First-principles data

compound	symmetry	case	functional	remark	result
LiCN	Pnma	-	r2SCAN meta-GGA	-	theoretical band gap 6.08 eV
CrBF$_{5}$	#15	-	HSE06 hybrid DFT	-	theoretical band gap 4.26 eV
Zn$_{2}$NaF$_{5}$	#63	-	r²SCAN+rVV10	-	shear modulus 24 GPa; Young's modulus of elasticity 65 GPa
Al$_{5}$Ca (21$\bar{3}$0)	#191	-	r²SCAN+rVV10	-	electron work function 3.83 eV
HgBeTe2	I-42d	-	derived from HSE06, and from the study of doping limits (r²SCAN, against HSE06's band edges)	-	separation of the n-type and p-type Fermi-level pinning energies 1.71 eV
Ni4SnSb12	Im-3	-	r²SCAN+rVV10	-	crystal density 7.70 g/cm^3; E$_{hull}$ (compound itself excluded from the hull) 67 meV/atom; cohesive energy 3.39 eV atom⁻¹; total density of states (TDOS) at E$_{F}$ 0.55 per eV per atom
CuKSe	#194	-	r²SCAN+rVV10	another defect is cheaper	formation energy E$_{f}$ of the most favorable swap defect between two different elements 2.48 eV
BaW2O6	C2/m	-	the study of doping limits (r²SCAN, against HSE06's band edges)	-	depth of the n-type pinning level below the bottom of the conduction band 0.03 eV; p-type doping limit above the VBM 1.11 eV
RhIn$_{24}$As$_{7}$Se$_{24}$	#1	no spin	r²SCAN+rVV10	-	E$_{f}$ -0.55 eV atom⁻¹
Ca3Ga2Ge4O14	C2	-	DD-r²SCANH with spin-orbit coupling	-	theoretical band gap 6.67 eV
ZnAuSr$_{2}$	#38	-	r²SCAN+rVV10	-	bulk modulus K 35 GPa
BaS$_{3}$	#113	neutral Va$_{S}$ defect, S-rich	r²SCAN+rVV10	-	defect formation enthalpy ΔH$_{f}$ 0.91 eV
Cd$_{2}$Ag$_{2}$Mg	#12	-	r2SCAN meta-GGA	-	volume per atom 18.9 A^3/atom
Fe$_{6}$Nb$_{7}$	#166	-	r²SCAN+rVV10	-	volume per atom 14.9 A^3/atom
HfAgRbTe$_{3}$	#11	-	r2SCAN meta-GGA	-	theoretical band gap 0.50 eV
GaSc$_{4}$Te	#62	-	r²SCAN+rVV10	the magnetic order is undecided	maximum on-site magnetic moment 0.32 μB; saturation magnetization 0.05 T; abs(P(E$_{F}$)) 6 %; lowest energy among non-FM spin configurations, referenced to FM -7 meV per magnetic atom